First-principles data

[r2SCAN+D3(BJ)] Sn3GeO8 (Immm, #71), Bi incorporated on the Sn sublattice (site 2 of 2), 1 in 6 (remark: doubtful: it includes the strain energy of another functional's geometry): substitution energy E_sub = 3.6 eV
[PET-OMat-S (machine-learned potential)] Sn2CGe (P-4m2, #115), P incorporated on the Ge sublattice, 1 in 8: substitution energy E_sub = -0.4 eV